Computed values

gaseous BMeBr2, name: dibromo(methyl)borane | r²SCAN-D4//ωB97X-D3(BJ) (remark: not checked against measurements) | EA_ad 0.53 eV | vertical detachment energy of the anion 1.54 eV
polar orthorhombic Hf0.5Zr0.5O2 (space group 29) with cation-site Be at 6.25% and compensating O vacancies on 3.12% of the O sublattice, stress-free, one quasi-random Hf15Zr15Be2O62 cell | HSE06 | one third of the trace of the static dielectric tensor at fixed strain 22.9 | κ along the long axis a (static, fixed strain) 19.4 | strain-clamped static dielectric constant εbb 23.7 | clamped static relative permittivity along the polar axis c 25.7
hydroxylated monoclinic HfO2(-111), with 2.3 terminal OH and 2.3 bridging OH per nm², reaction O-H* + SiMe3(OEt) → O-SiMe3* + EtOH (first ligand exchange), 1.31 nm² cell | rev-vdW-DF2//r²SCAN+rVV10 (remark: not checked against measurements) | pre-reaction adsorption energy, negative when bound -1.02 eV | reaction energy at the most stable site found, from separated reactants to separated products -0.42 eV
gas-phase dissociative electron attachment e⁻ + tBuCl → tBu⁻ + Cl, parent molecule: tert-butyl chloride | B2GP-PLYP-D3(BJ)//ωB97X-D3(BJ) (remark: not checked against measurements) | 0 K thermochemical threshold energy 3.65 eV
tetragonal (P42/nmc) ZrO2 with N on 1.56% of the anion sites and F on 1.56% of the anion sites, stress-free, Zr32O62NF cell | PBEsol (remark: not checked against measurements) | minimum pseudocubic lattice parameter 5.074 angstrom | median of the three pseudocubic lattice parameters 5.074 angstrom | longest pseudocubic lattice parameter 5.181 angstrom
AlEt3 adsorbed on Si0.5Ge0.5(100)-(2×1), with one H on each dimer atom, coverage 0.82 per nm², intact | r²SCAN+rVV10 (remark: one random arrangement of the alloy; at best metastable, as a reacted form is lower in r2SCAN+rVV10) | shortest adsorbate–surface Al–H distance 1.95 angstrom | largest Al-C bond length change upon adsorption 0.018 angstrom
proton bound to O at the 180° domain wall on (11-20) in R3c LiTaO3, the Y wall, charge +1, defect at (0.25, 0.625, 0.875) of the non-polar parent's rhombohedral cell, one defect per 81 Å² of wall | HSE06 on r²SCAN+rVV10 geometries (remark: not checked against measurements; a deeper place may be missing; uncorrected for its images' field, which can attract the wall) | energy of attraction between the defect and the domain wall (negative if they repel) 0.088 eV
clean Cu(111), C atom (in C2H6N; bonded to 3 H and N; one of 2 alike) of the adsorbed product of the step Ti(NMe2)4 → Ti(NMe2)3* + NMe2*, coverage 1.14 per nm² | RPBE ΔSCF on r²SCAN+rVV10 geometries (remark: not checked against measurements; the product may have lower forms) | C 1s core-level shift (CLS) from C bonded to 3 H and one N in an isolated TDMAT molecule, referred to the vacuum level by adding the adsorbate-free slab's work function -1.05 eV
beta-Ga2O3 (C2/m), Y on Ga's site, octahedral Ga site, neutral, 1e20 defects/cm³ | PBEsol (partly with r²SCAN force constants) + T-matrix and Boltzmann transport (remark: the same calculation in r2SCAN missed its lab check) | average defect scattering rate of 1.5 THz phonons from mass contrast alone 0.041 ns⁻¹ | average defect scattering rate of 2 THz phonons from mass contrast alone 0.18 ns⁻¹ | average defect scattering rate of 3 THz phonons from mass contrast alone 1.2 ns⁻¹ | average defect scattering rate of 4 THz phonons from mass contrast alone 5.5 ns⁻¹ | average defect scattering rate of 6 THz phonons from mass contrast alone 3.2 ns⁻¹
gas-phase DEA reaction BCl3(AsH3) + e⁻ → BCl2(AsH3)⁻ + Cl | PBE0-D3(BJ)//ωB97X-D3(BJ) (remark: not checked against measurements) | 0 K thermochemical threshold energy 3.51 eV
transition state of the gas-phase oxidative addition Ir(acac)(CO) + NH3 → IrH(acac)(NH2)(CO), singlet path; acac: acetylacetonate | ωB97X-D3(BJ) | breaking N–H bond length 1.52 angstrom | Mayer bond order for the N-H bond being cleaved 0.33 | distance between the Ir and N atoms of the bond being made 2.04 angstrom | forming-bond Ir-N Mayer BO 0.76 | distance between the Ir and H atoms of the bond being made 1.59 angstrom | forming-bond Ir-H Mayer BO 0.71
As2Se3 (C2/m), interstitial Cu | r²SCAN+rVV10 | nearest-neighbor Cu-As distance (charge state +1) 2.33 angstrom | nearest-neighbor Cu-As distance (charge state -1) 2.37 angstrom
amorphous HfO2 on amorphous InGaZn4O7, Ga atom (bonded to 3 O at 1.86 to 1.90 Å and 1 N at 1.96 Å; bonded to the added N; 0.3 Å into the amorphous InGaZn4O7 from the interface) at an O vacancy with added NH (charge +4; 0.4 Å into the amorphous InGaZn4O7 from the interface) in a stack | HSE06 ΔSCF (remark: atoms' shifts narrowly missed their lab check; one small model of the interface; includes a wider rearrangement of the stack; atoms move off their sites; the passivant doesn't stay bonded at the defect) | Ga 2p XPS peak shift toward higher binding energy from the average position inside the amorphous InGaZn4O7 before the defect is introduced 0.42 eV
amorphous mixed oxide of indium, gallium and zinc in the atomic proportions 10:1:1, In atom (bonded to 6 O; 3.76 Å from the defect) at an O vacancy (charge +2; the missing O was bonded to 3 In and 1 Zn; nearest metals In at 2.5 Å, In at 2.5 Å, In at 2.6 Å, Zn at 2.7 Å and In at 3.3 Å) | r2SCAN (remark: not checked against measurements; a learned potential made the glass; without the cell's charged background, about 0.2 eV higher per unit of positive charge; with the core hole its sign may differ) | In 1s binding energy shift in the initial-state approximation, relative to the In mean in the pristine film -0.06 eV | initial-state ΔBE(In 1s) vs. the same atom without the defect -0.25 eV
Cu interstitial in a-GeO2, charge +1, Fermi level at mid-gap, mean over cells' lowest sites | HSE06 on r²SCAN geometries (remark: not checked against measurements; a learned potential made the glass) | E_sol (ref. free Cu atom) -3.32 eV
interstitial H near the interface of GeO2 on Ge(001), 2.4 Å into the amorphous GeO2 from interface 1, bonded to 1 O at charge +1, bonded to 1 O at charge -1 | HISS (remark: one site in one model; the H stays a proton, with its electrons on the stack's own atoms; its depth differs with its charge; the same calculation in HSE06 missed its lab check) | Fermi energy relative to the Ge VBM at which charge states +1 and 0 are equally stable 0.01 eV
gas-phase electron-impact dissociative ionization TeCl(NCO) + e⁻ → Cl⁺ + Te(NCO) + 2e⁻ | B2GP-PLYP-D3(BJ)//ωB97X-D3(BJ) (remark: not checked against measurements) | 0 K thermochemical threshold energy 15.37 eV
HfZrO4 (Pc, monoclinic), complex of a hydrogen interstitial defect and the oxygen self-interstitial, polar orthorhombic phase, Hf and Zr in alternate (001) planes, charge 0, spin 1/2, about C1 symmetry, nucleus: Hf with 7 O at 2.02 to 2.25 Å, 2.08 Å from the atom with the most spin | HSE06 (remark: this charge is never the stable one; the isotropic part lacks core polarization) | hafnium-177 hyperfine interaction tensor eigenvalue closest to zero -22.1 MHz | intermediate-magnitude principal value of the ¹⁷⁷Hf hyperfine tensor -23.2 MHz | largest-magnitude principal value of the ¹⁷⁷Hf hyperfine tensor -24.3 MHz
clean W(110), pentakis(dimethylamido)tantalum adsorbed on a full inhibitor layer of aniline (bound by aniline → C6H6N* + ½ H2; 2.0 per nm²), 1.48 nm² cell | r²SCAN+rVV10 (remark: not checked against measurements) | molecular E_ads, negative for exothermic adsorption -1.14 eV
Ru(10-10) surface of hcp Ru with one chemisorbed C atom per cell, cut with its top layer 0.78 Å above the next, 92 Å² surface cell | r2SCAN (remark: not checked against measurements) | fraction of reflected electrons with conserved in-plane wavevector 0.63 | electron interband reflection coefficient 0.57
Ca-substituted perovskite SrTiO3 (1 Ca on Sr sites per 8 formula units), stress-free, space group P1, pseudocubic axes a ≤ b ≤ c | r²SCAN+rVV10 (remark: not checked against measurements; functionals disagree on whether it's polar; the cell is polar, so this may be a frozen ferroelectric's response; omits the quantum motion that keeps real SrTiO3 non-polar; includes local shifts around the defects) | ionic polarisation using formal charges 8.8 μC cm⁻²
gaseous HfMe(NMe2), name: (dimethylamido)(methyl)hafnium | r²SCAN-D4//ωB97X-D3(BJ) (remark: not checked against measurements; the spin-orbit correction may lower a closed shell slightly too much; more diffuse functions might bind the anion more) | EA_ad 0.28 eV
a-Al2SiO5, reaction Al-O + H2O → Al-OH + H-O of one molecule with one Al-O bond, at one 1.7 Å bond picked for a low transition state and for a low product, with the attacked Al bonded to 4 O, and the leaving O to 2 Al at an angle of 126° to the bond | PBE0-D3(BJ) on r²SCAN+rVV10 geometries (remark: a learned potential made the glass; the attacked bond doesn't fully break) | calculated E_LUMO − E_HOMO at Γ for the TS cell 6.63 eV | calculated zone-center band gap of the reacted supercell 6.66 eV
anatase cell of 8 TiO2 units with 1 Sc and 1 P occupying Ti positions, lowest arrangement found, stress-free, space group Cm | r²SCAN+rVV10 (remark: not checked against measurements) | average distance from Ti to its bonded neighbors 1.930 angstrom | minimum first-shell bond length R_min of Ti 1.798 angstrom | CN_eff(Ti) 5.7 | maximum Ti displacement from the ideal position 0.18 angstrom | average distance from Sc to its bonded neighbors 2.093 angstrom | minimum first-shell bond length R_min of Sc 1.964 angstrom